Within PBEsol on HSE06 geometries, the W–Ba complex (W_Hf–Ba_Hf) in baddeleyite-type hafnia (charge +1, spin 1/2, about C1 symmetry, nucleus: Ba with 8 O at 2.41 to 3.27 Å, part of the defect, 4.43 Å from the atom with the most spin) (remark: a lower, rearranged state exists) is found to have a quadrupole coupling eQVzz/h of ¹³⁷Ba of -111 MHz and a net spin on the atom (in its Voronoi cell) of 0.026 electrons.